DFT results

According to DFT-HSE06, orthorhombic GeSi5 (No. 21) ((001) biaxial strain, ε∥ = +3%, ε⊥ = 0) has a mean NN distance of 2.408 Å, a distance from germanium to the closest atom in its first coordination shell of 2.439 Å and a maximum first-shell Ge–neighbour separation r_max of 2.441 Å.

According to DFT-r2SCAN, rhombohedral Ru3Ir2Co2 (No. 166) has an E_f of 0.13 eV atom⁻¹.

At the DFT-r2SCAN level, rhombohedral TaNb6Co6 (No. 166) shows an E_f of -0.11 eV atom⁻¹.

According to r²SCAN+D3(BJ), orthorhombic SrLi4P2 (No. 65) (remark: doubtful) has a lattice parameter b of 14.87 Å.

According to DFT-r2SCAN, Cs3ReO4 (I-42m) has a theoretical minimum direct energy gap of 2.344 eV.

At the DFT-PBEsol level, orthorhombic FePdNi3 (No. 63) shows a DOS near EF (about ±0.2 eV) of 0.933 states/eV per atom, a DOS spin polarization near EF of -65.43 % and a maximum local spin moment of 2.893 Bohr magnetons.

According to PBEsol+U, Rb3NiO2 (P42/mnm) (no spin) (remark: doubtful: it includes the strain energy of another functional's geometry) has an energy with respect to the ferromagnetically initialized state of 1376 meV per Ni atom.

At the DFT-HSE06 level, Ba3Sn2GeF18 (R32) shows a theoretical minimum direct energy gap of 7.949 eV and a median energy of optical excitations of 16.45 eV.